{"formula": "half-Heusler TiNiSn", "sg": "No. 216", "case": "+2.25% biaxial strain in (001), no Poisson relaxation", "xc": "rev-vdW-DF2", "lowest optical phonon at the zone centre (negative if imaginary) [cm⁻¹]": 195.1}
{"formula": "SnZnSeTe", "sg": "No. 156", "xc": "PET-MAD-S 1.6 (machine-learned potential)", "lowest optical phonon at the zone centre (negative if imaginary) [cm⁻¹]": 31.61}
{"formula": "Al3AsSb2", "sg": "P3m1", "case": "-1.5% biaxial strain in the (11-20) plane", "xc": "PET-MAD-S 1.6+D3(BJ) (machine-learned potential)", "lowest optical phonon at the zone centre (negative if imaginary) [cm⁻¹]": 43.40}
{"formula": "SnPbS2", "sg": "No. 123", "case": "+1.5% [110]/[001] shear strain", "xc": "MACE-MPA-0 (machine-learned potential)", "lowest optical phonon at the zone centre (negative if imaginary) [cm⁻¹]": -103.2}